a-HfO₂/a-InGaZn₄O₇ interface with a nearby oxygen vacancy, 1.0 Å into the amorphous HfO2 from interface 1, total charge +1, reaction: H in the O vacancy → the vacancy + H on a nearby anion by r2SCAN + harmonic transition-state theory (remark: one path at one site in one model; only H's modes are counted; no tunnelling; not checked against measurements) → hydrogen-to-deuterium isotope effect on the forward reaction rate at 125 °C 2.0, hydrogen-to-deuterium isotope effect on the forward reaction rate at 400 °C 1.7